DFT results

| Crystal | Symmetry | System | Functional | Remark | Result |
|---|---|---|---|---|---|
| alpha-aluminum oxide | R-3c | Ru interstitial, charge -1, spin 1/2, about C1 symmetry, nucleus: O with 3 Al at 1.86 to 2.01 Å and 1 Ru at 2.01 Å, 2.01 Å from the atom with the most spin | HSE06 | this charge is never the stable one; the sign means little, as η is near 1 | electric quadrupole interaction constant eQV_zz/h of O-17 -3.69 MHz; η_EFG 0.97 |
| monoclinic hafnia | P2_1/c | Ca–N defect pair (Ca_Hf–N_O), charge -2, spin 1/2, on the O site with 4 Hf at a mean 2.20 Å, about C1 symmetry, nucleus: O with 3 Hf at 2.11 to 2.16 Å and 1 Ca at 2.28 Å, 2.76 Å from the atom with the most spin | r2SCAN on HSE06 geometries | - | electric quadrupole interaction constant eQV_zz/h of O-17 1.62 MHz; N↑ − N↓ in the atom's Voronoi cell 0.023 electrons |